DFT results

Calculations on orthorhombic SrZrGa2Pb2 [Amm2] with GGA-PBE yield a DOS near EF (about ±0.2 eV) of 0.526 states/eV per atom. Calculations on TiMoC2 [R-3m] (on the lattice of VMoC2) with r2SCAN+rVV10 yield a DOS near EF (about ±0.2 eV) of 0.289 states/eV per atom and an avg. Fermi velocity vF of 5.956 10⁵ m/s. Calculations on orthorhombic W2GeSi3 [Amm2] (-1.5% (001) biaxial strain) with DFT-LDA yield a DOS near EF (about ±0.2 eV) of 0.133 states/eV per atom. Calculations on cubic ZnInGe [F-43m] (fixed LiInGe cell) with GGA-PBEsol yield a DOS near EF (about ±0.2 eV) of 0.489 states/eV per atom, an avg. Fermi velocity vF of 9.618 10⁵ m/s, an intraband plasma frequency ωp (isotropic average) of 8.077 eV and a direction-averaged resistivity scaling figure of merit (ρ0λ) of 8.358 10⁻¹⁶ Ω m². With GGA-PBE, we obtain for tetragonal LaNi2Ge2 [I4/mmm] a DOS near EF (about ±0.2 eV) of 0.787 states/eV per atom. Calculations on white tin (Sn) with PBE+SOC yield a DOS near EF (about ±0.2 eV) of 0.461 states/eV per atom and an avg. Fermi velocity vF of 12.66 10⁵ m/s. Calculations on tetragonal Ni2Cu2Al [I4/mmm] with WC yield a DOS near EF (about ±0.2 eV) of 0.470 states/eV per atom. With GGA-PBE, we obtain for ZrTi3Si3Ge [Pm] (+0.8% biaxial strain in the (001) plane) a DOS near EF (about ±0.2 eV) of 0.307 states/eV per atom, a strain energy per atom of 1.625 meV/atom and a mean in-plane stress σ∥ (positive = tensile) of 2.018 GPa. With GGA-PBEsol, we obtain for rhombohedral GaSb [R-3m] (at 2 GPa) a DOS near EF (about ±0.2 eV) of 0.502 states/eV per atom and an avg. Fermi velocity vF of 13.30 10⁵ m/s. Calculations on MoHfS4 [P-6m2] with optB88-vdW (remark: doubtful) yield a DOS near EF (about ±0.2 eV) of 0.137 states/eV per atom. Calculations on BiSi3 [Im-3m] (+2% biaxial strain in the (001) plane, other dimensions held) with r2SCAN meta-GGA yield a DOS near EF (about ±0.2 eV) of 0.540 states/eV per atom, a strain energy per atom of 9.957 meV/atom and a mean in-plane stress σ∥ (positive = tensile) of 3.724 GPa. Calculations on hcp Tc [P63/mmc] (at 20 GPa) with GGA-PBE yield a DOS near EF (about ±0.2 eV) of 0.969 states/eV per atom and an avg. Fermi velocity vF of 5.589 10⁵ m/s. With PBE+D3(BJ), we obtain for monoclinic Sr2Ga3Al5 [P2] (at 2 GPa) a DOS near EF (about ±0.2 eV) of 0.223 states/eV per atom. With GGA-PBEsol, we obtain for orthorhombic ZrTiSi4 [Amm2] (+1% (001) biaxial strain) a DOS near EF (about ±0.2 eV) of 0.251 states/eV per atom. Calculations on a 2D form of TeMoO6 with DFT-LDA yield a DOS near EF (about ±0.2 eV) of 0.164 states/eV per atom. With rev-vdW-DF2, we obtain for rhombohedral AuInNI [R3m] a DOS near EF (about ±0.2 eV) of 0.340 states/eV per atom and an avg. Fermi velocity vF of 2.622 10⁵ m/s. With LAK, we obtain for monoclinic Ti4AlSi3 [Pm] (-0.8% (010) biaxial strain) a DOS near EF (about ±0.2 eV) of 0.496 states/eV per atom. In the lab, unstrained NbB2 (ε, AlB2 type, P6/mmm) shows a Young's modulus of 637 GPa. Calculations on NbB2 [P6/mmm] (on the lattice of VB2) with r2SCAN+rVV10 yield a DOS near EF (about ±0.2 eV) of 0.215 states/eV per atom, an avg. Fermi velocity vF of 11.19 10⁵ m/s, a Hill-averaged shear modulus GH of 359.2 GPa, a Hill Young's modulus EH of 897.1 GPa, a C11 of 1032 GPa and a C12 of 312.4 GPa. Calculations on monoclinic HgPBr [Cm] with PBE+D3 yield a DOS near EF (about ±0.2 eV) of 0.119 states/eV per atom. Calculations on L12 Au3Ni [Pm-3m] (at 4 GPa) with GGA-PBEsol (remark: doubtful) yield a DOS near EF (about ±0.2 eV) of 0.587 states/eV per atom. Calculations on orthorhombic NbW [Cmmm] with GGA-PBE yield a DOS near EF (about ±0.2 eV) of 0.660 states/eV per atom and an avg. Fermi velocity vF of 7.143 10⁵ m/s. Calculations on orthorhombic Ti2SiGe [Pmma] (+2% (010) biaxial strain, out-of-plane dimension fixed) with r2SCAN meta-GGA yield a DOS near EF (about ±0.2 eV) of 0.399 states/eV per atom, a strain energy per atom of 11.63 meV/atom and a mean in-plane stress σ∥ (positive = tensile) of 5.288 GPa. Calculations on tetragonal LaCuCoGe2 [I-4m2] with RPBE yield a DOS near EF (about ±0.2 eV) of 0.730 states/eV per atom, a spin polarization ratio near the Fermi energy of -41.91 % and a maximum local spin moment of 0.932 μ_B. Calculations on orthorhombic CoPd2Ni3 [Amm2] (-3.6% (001) biaxial strain, out-of-plane dimension fixed) with vdW-DF-cx yield a DOS near EF (about ±0.2 eV) of 1.284 states/eV per atom, a spin polarization ratio near the Fermi energy of -74.32 % and a maximum local spin moment of 1.774 μ_B.